Simulation summary

LAK on r²SCAN geometries predicts that an O atom (bonded to 1 In, 1 Ga and 2 Zn at 1.88 to 2.22 Å) in amorphous In-Ga-Zn-O (In:Ga:Zn = 2:1:2) (quenched, defect-free, sample ID 6) (remark: such values missed their lab check; a learned potential made the glass) has a quadrupole coupling C_Q of ¹⁷O of -0.91 MHz.

r²SCAN with HSE06 band edges gives a Mn interstitial defect in GaAl7N8 (space group Cm, no. 8) (ordered alloy) (remark: a lower state may be missing) a highest stable charge of 4 e.